Computed values

In1 La1 Si1 Sn1 (Pmmm), using the LaInGaSn cell parameters by DFT-PBEsol (remark: doubtful) -> ⟨v_F⟩ 6.840 10⁵ m/s